DFT results

Crystal & Symmetry & Method & Mixing energy relative to Ag2HgSnS2Se2 and Ag2CdSnS2Se2 in the P1 structure [meV per atom] \\
\hline
Ag6Cd2HgSn3S6Se6 & P1 & HSE & -0.756 \\